First-principles data

At the r2SCAN meta-GGA level, interstitially incorporated Au in amorphous InGaZnO<sub>4</sub> (for q = +2, averaged over cells with only the lowest-energy site of each counted) (remark: this method missed its lab check; a learned potential made the glass; charge or spin leaves the guest in some cells) shows a shortest interatomic distance from Au of 2.03 Å.